DFT results

Compound, Symmetry, Case, Method, Remark, Result
InAl3P4, P-43m, "Mg on Al's site, an ordered alloy", r²SCAN, -, Bader charge on Mg for defect charge state q = -1 1.61 e
orthorhombic strontium bismuth tantalate, Cmc2₁, Mg dopant on a Bi site (Mg_Bi), r²SCAN, this charge state isn't settled, Bader charge on Mg for defect charge state q = +3 1.77 e